Computed values

We ran r2SCAN meta-GGA on tetralithium diphosphate (Li₄P₂O₇) (space group P1̄) (at 600 K) and found that its cubic anharmonicity of the forces at classical thermal amplitudes as a percentage of the harmonic term is 20, its percentage contribution of four-phonon processes to the scattering of heat-carrying phonons is 25 and its percentage of κ_lat carried by phonon coherences is 29.
We ran r2SCAN meta-GGA on InAsO3 (space group R3m) and found that its elastic stiffness C11 is 169 GPa, its elastic stiffness C12 is 112 GPa, its elastic stiffness C13 is 53.0 GPa, its elastic stiffness C33 is 95.2 GPa, its elastic stiffness C44 is 17.4 GPa and its elastic stiffness C14 is 1.1 GPa.
When La3V2N6 (space group I4/mmm) is calculated with r2SCAN meta-GGA, the a-axis resistivity at 300 K is 50 micro-ohm cm and the resistivity ρc at T = 300 K is 1000 micro-ohm cm.
We ran r2SCAN meta-GGA on CuAlGeS₄ (space group I4̄) (at 300 K) and found that its frequency below which phonons contribute 50% of κL is 40 cm^-1 and its frequency below which phonons contribute 90% of κL is 70 cm^-1.
We ran r2SCAN+rVV10 on Bi₈Te₃ (space group R3̄m) and found that its vibrational free energy at 50 K is 12 meV/atom, its vibrational free energy at 100 K is 1 meV/atom, its vibrational free energy at 200 K is -36 meV/atom, its vibrational free energy at 298 K is -85 meV/atom, its vibrational free energy at 600 K is -280 meV/atom and its vibrational free energy at 1000 K is -599 meV/atom.
We ran r2SCAN meta-GGA on TlCd(NO₂)₃ (space group R3) and found that its mean on-site force constant Φii of Tl is 21 N/m, its mean on-site force constant Φii of Cd is 112 N/m, its mean on-site force constant Φii of N is 643 N/m and its mean on-site force constant Φii of O is 354 N/m.
We ran r2SCAN meta-GGA on ZnInCrSe₄ (space group Imma) (at 300 K) and found that its frequency below which phonons contribute 50% of κL is 35 cm^-1 and its frequency below which phonons contribute 90% of κL is 104 cm^-1.
When BiAsTeSe₂ (space group R3m) is calculated with r2SCAN+rVV10, the vibrational free energy at 50 K is 18 meV/atom, the vibrational free energy at 100 K is 11 meV/atom, the vibrational free energy at 200 K is -18 meV/atom, the vibrational free energy at 298 K is -59 meV/atom, the vibrational free energy at 600 K is -228 meV/atom and the vibrational free energy at 1000 K is -513 meV/atom.
We ran HSE06 + SOC on electrons in Mg3Ta6O11 (space group P-3m1) and found that its highest power factor normalised by the relaxation time at 300 K is 15 ×10¹⁰ W/(m K² s), its highest power factor normalised by the relaxation time at 600 K is 25 ×10¹⁰ W/(m K² s) and its highest power factor normalised by the relaxation time at 900 K is 31 ×10¹⁰ W/(m K² s).
We ran r2SCAN and HSE06 on Ba₂HoRuO₆ (space group Fm3̄m) and found that its largest ωLO among the polar modes is 718 cm^-1.
We ran r2SCAN and r2SCAN+rVV10 on C4H6O7Sr (space group P21) and found that its static relative permittivity is 5.
When Cu₂AuPS₄ (space group I4̄2m) is calculated with r2SCAN meta-GGA, the average volume per atom is 18 Å3/atom.
When Cu2CdGeTe4 (space group I-42m) is calculated with r2SCAN+rVV10, the vibrational free energy at 50 K is 22 meV/atom, the vibrational free energy at 100 K is 15 meV/atom, the vibrational free energy at 200 K is -12 meV/atom, the vibrational free energy at 298 K is -50 meV/atom, the vibrational free energy at 600 K is -212 meV/atom and the vibrational free energy at 1000 K is -486 meV/atom.
When silver thioaluminate (AgAlS₂) (space group P3m1) is calculated with r2SCAN meta-GGA, the E_hull is 74 meV/atom, the cohesive energy (E_coh) is 3.93 eV/atom and the crystal density is 4.50 g/cc. Experiment gives AgAlS2 (chalcopyrite, I-42d) a density of 3.94 g/cm³.
We ran r2SCAN meta-GGA on CaInAlF₆ (space group P312) and found that its largest thickness-shear coupling k² is 43.7 %, its highest transverse thin-film piezoelectric coefficient e31,f is 1.23 C m⁻² and its max. energy harvesting FoM is 16.5 GPa.
We ran r2SCAN meta-GGA on Li₂SrGeS₄ (space group I4̄2m) (remark: without LO-TO splitting) and found that its top zone-centre optical mode is 396 cm^-1.